crystal; symmetry; case; functional; result
CMoNTa; P3m1; O_N (next to 6 Mo), 25% O-doped; GGA-PBE; density of states within about 0.4 eV of the Fermi level 0.399 states/eV per atom
Al3AsP2; -; (100)-oriented film, parent-cubic {110} orientation, thickness of about 8 Å, with replacement of the outermost arsenic by antimony; r²SCAN; ionization energy 5.8 eV
3R-NbS2; -; freestanding sheet, 2-layer; GGA-PBE; work function 6.1 eV
Ba2O6RuTi; P4/mmm; H_O (next to 1 Ru and 1 Ti), 16.7% H-doped; r²SCAN+rVV10; "density of states within about 0.4 eV of the Fermi level 0.184 states/eV per atom; spin polarisation near the Fermi level -44.34 %; net spin moment of the cell 1.026 μB; largest spin moment on one atom 0.752 μB"